Computed values

- Ge replacing Hf near the interface of an amorphous HfO2 layer on amorphous SiO2, 0.1 Å into the amorphous HfO2 from interface 2, at a site bonded to 7 O: DFT (r2SCAN) (remark: one site in one model; shallow levels aren't counted; includes a wider rearrangement of the stack) preferred charge state for a Fermi level at the valence band top of amorphous HfO2 2 e, stable charge state at the CBM of amorphous HfO2 -2 e
- O vacancy with added N near the amorphous ZrO2/amorphous SiO2 interface, 0.3 Å into the amorphous ZrO2 from interface 1: HISS (remark: one site in one model; not checked against measurements) nitrogen binding energy (positive when bound, relative to the free atom) for a charge-conserving reaction at q = +1 4.06 eV, nitrogen binding energy (positive when bound, relative to the free atom) for a charge-conserving reaction at q = 0 4.91 eV, binding energy of N relative to a free N atom (positive if bound), Fermi level at the CBM of amorphous ZrO2 8.42 eV